Calculated properties

zinc-blende ZnTe, vanadium substituting for Zn by r²SCAN+rVV10 → Bader charge of the V atom in charge state +1 1.22 e, Bader charge of the V atom in charge state 0 1.09 e, Bader charge of the V atom in charge state -1 0.85 e
MoN (space group Pnma), interstitial O, O takes a site of N and pushes that atom out, under 1 bar of O2, if no compound forms by RPBE on rescaled r²SCAN geometries (remark: not checked against measurements; the defect's cell may have distorted, which slightly raises its energy; the lowest interstitial has a host atom off its site, which may take a high barrier to reach; in the undisturbed crystal it would dissolve less, bind to vacancies much more strongly and perhaps move faster) → base-10 logarithm of the solid solubility of oxygen at 100 °C in atoms per matrix atom -22.7, base-10 logarithm of the solid solubility of oxygen at 400 °C in atoms per matrix atom -14.6, base-10 logarithm of the solid solubility of oxygen at 800 °C in atoms per matrix atom -10.7
an α-In2Se3-type monolayer of Ga2S2Se (S-Ga-S-Ga-Se from the bottom), relaxed from a polar start, fourfold metal below and sixfold above by r2SCAN (remark: not checked against measurements) → energy of the valence band top measured from the vacuum level above -6.382 eV, CB edge position vs. top vacuum level -4.945 eV
aqueous oxidation of the Si-H bond of SiH(CH3)2-H (a cluster model of hydrogen-rich SiC or SiCO) by HO2⁻, +3 explicit H₂O, c(etchant) = 1 mol/L, stepwise oxidation, alternative to the most favorable path found by r²SCAN-D4/SMD//B3LYP-D4 (remark: this method missed its lab check) → overall free-energy barrier ΔG‡ (25 °C, largest climb from the reactants or any earlier minimum) 56.6 kJ mol⁻¹